Computed values

Formula & System & Functional & Greatest force pulling the F back [eV/Å] & Rise of the F at the greatest force [Å] & Angle of its flight from the normal (as the F comes clear) [degrees] & Kinetic energy of its lateral motion (as the F comes clear) [eV] & Kinetic energy of the slab (as the F comes clear) [eV] & Largest displacement in the slab (as the F comes clear) [Å] \\
\hline
fluorinated bixbyite In2O3(111), with 10.1 F per nm² & recoil ejection of F from the surface, kick along the outward normal to the F atom, which has 2 F-In bonds to the surface and lies 0.39 Å below the highest atom, 1.78 nm² cell at 0 K, one trajectory after a recoil of 5.52 eV & r2SCAN molecular dynamics & 2.76 & 0.71 & 18 & 0.08 & 0.45 & 0.44 \\